We ran r2SCAN on Pt₃Pd₄Ni (I4/mmm, No. 139) and found that its ΔEf is -0.03 eV per atom.
We ran r2SCAN+U on ZnCu₁₆Gd₇O₃₂ (P1, No. 1) and found that its calculated density is 7.24 g/cm³ and its decomposition energy (negative if stable) is 38 meV/atom.
We ran r2SCAN on Tl₁₅Au₃₁NiGeAs₄P₂₈ (Pm, No. 6) and found that its bulk modulus B0 is 77 GPa.
When Nb₅Te₂Br₈ (C2/m, No. 12) is calculated with r2SCAN+D4, the ΔEf is -0.95 eV per atom.
We ran r2SCAN on the (1 0 6) surface of CdAgBa₃S₃F₃ (Pmmn, No. 59) and found that its surface energy per unit area is 0.50 J/m2.
We ran rev-vdW-DF2 on Sb2Si15As16S15 (P1) and found that its ΔEf is -0.23 eV per atom.
We ran r2SCAN+rVV10 on Tl3GaTe4 (I-42m) and found that its ΔEf is -0.35 eV per atom.
When Ga₂MgTe₄ (R3, No. 146) is calculated with r2SCAN, the volume is 34.7 Å³/atom.
We ran r2SCAN on InScO₃ (R-3, No. 148) and found that its ΔEf is -2.82 eV per atom.
We ran HSE06 on Cs₁₂SiTe₃F₁₀ (Im-3m, No. 229) and found that its ΔEf is -2.37 eV per atom.
We ran r2SCAN+U on Cu₆GdLa₁₇O₃₆ (Cm, No. 8) and found that its volume is 14.8 Å³/atom.
When strontium tetraborate (P2₁2₁2, No. 18) is calculated with HSE06, the calculated Eg (direct) is 9.67 eV.
We ran r2SCAN+U on K7Mo3O13 (Cmc21) (remark: the magnetic order is undecided) and found that its net spin moment is 0.04 Bohr magnetons per atom.
When the (110) surface of In2GaAlTe4 (I-42m) is calculated with r2SCAN+rVV10, the ionization potential is 4.42 eV.
We ran r2SCAN+rVV10 on Ti₄Mg₃PbO₁₂ (R-3, No. 148) and found that its EST (hole) is 0.07 eV and its hole polaron level above the VBM is 1.32 eV.
We ran r2SCAN on Ru₂Cr₂La₃SrO₁₂ (Pmc2₁, No. 26) and found that its ΔEf is -2.70 eV per atom.